At the B3LYP level, InGaSeTe in P-6m2 (-0.5% (0001) biaxial strain) shows a calculated band gap of 1.0 eV.